| Crystal | Space group | Method | Result |
|---|---|---|---|
| LaPd2Bi | Pmmn, #59 | r2SCAN | R(450 nm) 37 %; R(550 nm) 40 %; R(633 nm) 49 %; R(650 nm) 51 % |
| La2PtZn5 | Cmcm | r2SCAN | density of states at the Fermi energy 0.55 per eV per atom |
| Pd7In | I4/mmm, #139 | r2SCAN | ε_2^inter(3 eV) 10; ε_2^inter(5 eV) 5.3 |
| Sr2Rh4ZnSb3 | P-4m2 | r2SCAN | small-sphere absorption in water over the 400–700 nm range 26 μm²/μm³; small-sphere absorption in water over the 700–1350 nm range 6.8 μm²/μm³ |